crystal & space group & functional & result \\
\hline
Na4Be(NH2)6 & Fdd2, #43 & r2SCAN & electron band mass 0.49 m0 \\
Zr3Ni12Ga & P4/mmm, #123 & r2SCAN & magnetic moment 0.01 μ_B/atom \\